Task: estimate the r2SCAN meta-GGA result for TmPtGe2 [No. 71].
Answer: bulk resistivity times mean free path along the axis where the product is largest 48.3 ×10⁻¹⁶ Ω m²

Q: What does r2SCAN meta-GGA give for Ta5MnFe4 [No. 123]?
A: The bulk resistivity times mean free path along the axis where the product is largest is 15.9 ×10⁻¹⁶ Ω m² and the current spin polarisation P is 44 %.

Q: What does r2SCAN meta-GGA give for La2Ag4Zn5 [No. 69]?
A: The bulk resistivity times mean free path along the axis where the product is largest is 24.4 ×10⁻¹⁶ Ω m².

Task: estimate the r2SCAN meta-GGA result for GdPtSn [No. 189].
Answer: bulk resistivity times mean free path along the axis where the product is largest 60.2 ×10⁻¹⁶ Ω m² and current spin polarisation P -3 %

Task: estimate the r2SCAN meta-GGA result for SrAuAl2 [No. 63].
Answer: bulk resistivity times mean free path along the axis where the product is largest 37.0 ×10⁻¹⁶ Ω m²

Q: What does r2SCAN meta-GGA give for Ni2PtGe [No. 63]?
A: The bulk resistivity times mean free path along the axis where the product is largest is 11.9 ×10⁻¹⁶ Ω m².

Task: estimate the r2SCAN meta-GGA result for LaMgSiH [No. 129].
Answer: bulk resistivity times mean free path along the axis where the product is largest 477 ×10⁻¹⁶ Ω m²

Q: What does r2SCAN+rVV10 give for La5Pt2N2 [Ima2]?
A: The bulk resistivity times mean free path along the axis where the product is largest is 50.2 ×10⁻¹⁶ Ω m².

Task: estimate the r2SCAN meta-GGA result for Mg3Pt12Sn [P4/mmm].
Answer: bulk resistivity times mean free path along the axis where the product is largest 16.8 ×10⁻¹⁶ Ω m²

Q: What does r2SCAN meta-GGA give for Hf2FeIr2CuGa2 [No. 115]?
A: The bulk resistivity times mean free path along the axis where the product is largest is 17.1 ×10⁻¹⁶ Ω m².

Task: estimate the r2SCAN meta-GGA result for YHf2N3 [No. 164].
Answer: bulk resistivity times mean free path along the axis where the product is largest 10.7 ×10⁻¹⁶ Ω m²

Q: What does r2SCAN meta-GGA give for GdAl3 [No. 166]?
A: The bulk resistivity times mean free path along the axis where the product is largest is 23.3 ×10⁻¹⁶ Ω m².

Task: estimate the r2SCAN+rVV10 result for CaLa2As3 [No. 164].
Answer: bulk resistivity times mean free path along the axis where the product is largest 24.9 ×10⁻¹⁶ Ω m²

Task: estimate the r2SCAN meta-GGA result for Mg14GaSn [No. 123].
Answer: bulk resistivity times mean free path along the axis where the product is largest 12.3 ×10⁻¹⁶ Ω m²

Q: What does r2SCAN meta-GGA give for YScPt2 [No. 38]?
A: The bulk resistivity times mean free path along the axis where the product is largest is 20.3 ×10⁻¹⁶ Ω m².

Q: What does r2SCAN meta-GGA give for Zr2Co2Sn [Cmmm]?
A: The bulk resistivity times mean free path along the axis where the product is largest is 33.3 ×10⁻¹⁶ Ω m².